DFT results

Within rev-vdW-DF2, CHCHCCH(ads) → CHCCHC(ads) + H(ads) on the Ru(10-15) surface is found to have a transition-state C–H bond length for the bond being broken of 1.64 Å, a magnitude of the TS imaginary frequency with the slab atoms held fixed of 705 1/cm, a transition-state net Bader charge of the adsorbate of -1.09 e and a ZPE(TS) − ZPE(reactant state) of -0.12 eV.